Simulation summary

When the AlP0.375As0.625/In0.4375Al0.125Ga0.4375P heterojunction on a (110) GaAs substrate is calculated with HSE06 with spin–orbit coupling, the conduction-band offset (In0.4375Al0.125Ga0.4375P minus AlP0.375As0.625) is 0.269 eV, the valence-band offset (AlP0.375As0.625 minus In0.4375Al0.125Ga0.4375P) is -0.135 eV, the computed band gap E_g of AlP0.375As0.625 is 1.99 eV and the computed band gap E_g of In0.4375Al0.125Ga0.4375P is 2.12 eV.
When a Li(111)/hexagonal MoS2(0001) junction is calculated with r2SCAN+rVV10, the minimum atom–atom distance between film and substrate is 2.41 angstrom and the interface dipole potential step ΔV is -1.87 eV.
When a rhombohedral MoS2(0001)/ZnO(0001)A junction is calculated with r2SCAN+rVV10, the work per unit area to separate the interface into two free surfaces is 0.606 J m⁻², the minimum atom–atom distance between film and substrate is 2.60 angstrom and the interface dipole potential step ΔV is -0.198 eV.
We ran r2SCAN+rVV10 with HSE06 band edges on a BaO(100)/BaSiN2(010) stack and found that its valence-band offset (BaO minus BaSiN2) is -0.834 eV and its conduction-band offset (BaO minus BaSiN2) is -1.74 eV.
We ran r2SCAN+rVV10 on a Pt(111)/MgB9N(0001) junction (remark: this method failed a lab check: work of separation) and found that its work per unit area to separate the interface into two free surfaces is 4.74 J m⁻².
When the MoO3/HfSSe vdW heterojunction is calculated with HSE06 with r2SCAN's spin-orbit shift (remark: unreliable, as it has next to no gap), the computed band gap E_g of HfSSe is 1.41 eV and the computed band gap E_g of MoO3 is 3.04 eV.
When a MoN(10-10)/ZnGa2Te4(100) junction is calculated with r2SCAN+rVV10 (remark: this method failed a lab check: work of separation), the work per unit area to separate the interface into two free surfaces is 1.03 J m⁻².
When a Cu(110)/Mg3P2(110) junction is calculated with r2SCAN+rVV10, the minimum atom–atom distance between film and substrate is 2.33 angstrom and the interface dipole potential step ΔV is 1.01 eV.
We ran r2SCAN+rVV10 on a SiSe2(010)/BaSnO3(110) junction, coincidence cell 3 and found that its work per unit area to separate the interface into two free surfaces is 0.305 J m⁻², its minimum atom–atom distance between film and substrate is 2.81 angstrom and its interface dipole potential step ΔV is -0.0466 eV.
When the Mg(OH)2/BiClTe vdW heterojunction is calculated with r2SCAN+rVV10 with HSE06 band edges, the conduction-band offset (Mg(OH)2 minus BiClTe) is 3.44 eV.
When a NaMgF3(010)/Rh2O3(100) junction, coincidence cell 2 is calculated with r2SCAN+rVV10, the work per unit area to separate the interface into two free surfaces is 1.88 J m⁻², the minimum atom–atom distance between film and substrate is 2.07 angstrom and the interface dipole potential step ΔV is -0.0668 eV.
When a PdTe(10-10)/SrTiO3(100) junction is calculated with r2SCAN+rVV10 (remark: this method failed a lab check: work of separation), the work per unit area to separate the interface into two free surfaces is 0.428 J m⁻².
We ran r2SCAN+rVV10 with HSE06 band edges on rock-salt NbN(100)/InGaZnO4(11-20) (remark: this method failed a lab check: a barrier's change between two metals on one substrate) and found that its n-type Schottky barrier height is -0.133 eV and its p-type Schottky barrier height is 3.12 eV.
When an Y3Ge5(010)/Ge2As2Te5(0001) junction is calculated with r2SCAN+rVV10 (remark: this method failed a lab check: work of separation), the work per unit area to separate the interface into two free surfaces is 0.758 J m⁻².
We ran r2SCAN+rVV10 with HSE06 band edges on a ZnSe(100)/TiO2(100) (P42/mnm) stack and found that its valence-band offset (ZnSe minus TiO2) is 2.77 eV and its conduction-band offset (ZnSe minus TiO2) is 1.73 eV.
When a Ge3N4(10-10)/NaCl(100) stack is calculated with r2SCAN+rVV10 with HSE06 band edges, the valence-band offset (Ge3N4 minus NaCl) is 1.79 eV and the conduction-band offset (Ge3N4 minus NaCl) is -1.07 eV.
We ran r2SCAN+rVV10 on monolayer SnSe on Sn(101) and found that its unrelaxed work of separation W_sep is 0.492 J m⁻², its interlayer spacing at the contact is 2.93 angstrom, its contact work function is 4.38 eV and its vacuum level shift on adding the 2D layer is -0.183 eV.
When a MoP(10-10)/PtS(101) junction is calculated with r2SCAN+rVV10, the minimum atom–atom distance between film and substrate is 2.22 angstrom and the interface dipole potential step ΔV is 0.307 eV.
We ran r2SCAN+rVV10 with HSE06 band edges on Mo(100)/polar orthorhombic ZrO2(100) (remark: this method failed a lab check: a barrier's change between two metals on one substrate) and found that its n-type Schottky barrier height is 1.49 eV and its p-type Schottky barrier height is 4.01 eV.
When a BaZrO3(110)/ZnGa2O4(110) stack, coincidence cell 2 is calculated with r2SCAN+rVV10 with HSE06 band edges, the valence-band offset (BaZrO3 minus ZnGa2O4) is 0.186 eV and the conduction-band offset (BaZrO3 minus ZnGa2O4) is 0.446 eV.
When a TiN(100)/SiO2(001) (I-42d) junction is calculated with r2SCAN+rVV10, the minimum atom–atom distance between film and substrate is 1.83 angstrom and the interface dipole potential step ΔV is -6.29 eV.
We ran r2SCAN+rVV10 on an AlAs(100)/monoclinic Al2O3(100) junction and found that its work per unit area to separate the interface into two free surfaces is 0.758 J m⁻², its minimum atom–atom distance between film and substrate is 1.88 angstrom and its interface dipole potential step ΔV is 1.64 eV.
We ran r²SCAN on N1 Y2 in R-3m and found that its net magnetization is 0.00 μB/atom.
We ran r2SCAN+rVV10 with HSE06 band edges on Sn(100)/LaScO3(001) (remark: this method failed a lab check: a barrier's change between two metals on one substrate) and found that its n-type Schottky barrier height is 2.46 eV and its p-type Schottky barrier height is 3.38 eV.